Computed values

Crystal, Symmetry, Case, Method, Remark, Surface energy [J/m2]
PtCu4(10-11) slab, "R-3m, no. 166", 6.7 Å film, LDA, -, 2.1
InGaS3(10-10) slab, "R32, no. 155", 5.5 Å film, vdW-DF-cx, doubtful: it includes the strain energy of another functional's geometry, 0.4
NbSi2C3, P3m1, "(11-20) surface, 7.9 Å film", PBEsol, -, 2.2
beta-SbO2(100) slab, -, 8.7 Å film, rSCAN, doubtful: it includes the strain energy of another functional's geometry, 1.6
TiMoN2(10-10) slab, "P-3m1, no. 164", 4.9 Å film, PBEsol, -, 2.1
MgScAlO4(11-20) slab, "R3m, no. 160", 4.9 Å film, r2SCAN, -, 1.6
Ru3Pt, Imm2, "(100) surface, 8.1 Å film", MACE-MPA-0 (machine-learned potential), -, 2.8
Tl2BiSbSe4(010) slab, "C2/m, no. 12", 4.2 Å film, LDA, doubtful: it includes the strain energy of another functional's geometry, 0.3